Simulation summary

HSE gives Ti on Si's site near the interface of pseudomorphic Si0.75Ge0.25 on Si(001) (2.1 Å into the Si0.75Ge0.25 from interface 1, site bonded to 4 Si) (remark: one site in one model) a defect level above the Si0.75Ge0.25 VBM for a change of charge from -1 to 0 with atoms frozen in the initial-state geometry of 0.59 eV, a relaxation energy after the vertical transition from charge -1 to 0 of 0.03 eV and a configuration coordinate displacement ΔQ for the 0/-1 transition of 0.7 amu^½ Å.
HSE predicts that interstitial Ge near the interface of HfO2/SiO2 on Si0.75Ge0.25(001) strained to Si (0.3 Å into the Si0.75Ge0.25 from interface 4, the lower (001) face of Si0.75Ge0.25 against SiO2, bonded to 3 Ge + 2 Si at charge +2, bonded to 1 Ge + 1 H + 1 Si at charge -1) (remark: one site in one model; one charge is only metastable; the defect moves or rebonds away from this site; this method missed its lab check; includes rebonding) has a defect level above the Si0.75Ge0.25 VBM for a change of charge from +1 to 0 with atoms frozen in the initial-state geometry of 0.62 eV, a relaxation energy after the vertical transition from charge +1 to 0 of 1.04 eV and a configuration coordinate displacement ΔQ for the +1/0 transition of 11.6 amu^½ Å.